Crystal & Symmetry & Case & Functional & Remark & Result \\
\hline
BePb3Te3S & R3m & on the lattice of BeHg3Te3S & HISS+SOC & - & density of states within about 0.2 eV of the Fermi energy 0.195 states/eV per atom \\
ordered GaP$_{0.875}$Sb$_{0.125}$ & I-42m, tetragonal & under biaxial strain of +1.6% in the (001) plane & r²SCAN & - & computed smallest valence-to-conduction band gap at the same k-point 1.398 eV \\
CeIrGa3 & I4mm & - & SevenNet-0 (machine-learned potential) & doubtful: it relaxed to a cell whose proportions differ from the given one's by over 8% & compression modulus 93 GPa \\
Sr$_{4}$Ni$_{3}$PdIn$_{4}$ & Pm, monoclinic & - & DFT-LDA & - & computed energy gap 0.0 eV \\
TiNiSi$_{2}$ & Cmcm, orthorhombic & - & r²SCAN & - & Debye temperature derived from elastic moduli 560.1 K \\
Ti$_{2}$NbCu$_{6}$ & P6/mmm, hexagonal & 4.5 GPa & GGA-PBEsol & - & density of states within about 0.2 eV of the Fermi energy 0.518 states/eV per atom \\
Nb$_{3}$V$_{3}$Fe$_{2}$ & Fmmm, orthorhombic & 50% unlike-species pairs, Fmmm ordering & SCAN+rVV10 & doubtful: it includes the strain energy of another functional's geometry & heat of formation 0.0 eV atom⁻¹ \\
NaNi$_{2}$Ga & P6$_{3}$/mmc, hexagonal & - & HSE & without LO-TO splitting & highest optical phonon frequency at Γ 275 1/cm \\
W$_{2}$MoTiTe$_{8}$ & P3m1, trigonal & - & r²SCAN+rVV10 & - & density of states within about 0.4 eV of the Fermi energy 0.229 states/eV per atom \\
Ga$_{2}$NSb & P3m1, trigonal & 5 GPa & DFT-LDA & - & atomic volume 17 Å^3/atom \\
CI4 & I-42m & - & DFT-LDA & - & atomic volume 33 Å^3/atom \\
PtN2 & Pa-3 & -1.5% biaxial strain in the (111) plane, other dimensions held & GGA-PBEsol & - & hole effective mass m$_{h}$* harmonically averaged over directions 0.284 m₀; strain energy per atom 10.20 meV atom⁻¹; average in-plane stress (tensile positive) -12.28 GPa \\